DFT results

HSE06 predicts that GaSnSbO6 (P42nm, #102) has a theoretical least direct gap of 3.13 eV, a theoretical band gap with spin-orbit coupling of 3.13 eV, a density of 6.73 g/cm³ and an energy above competing phases of -6 meV/atom.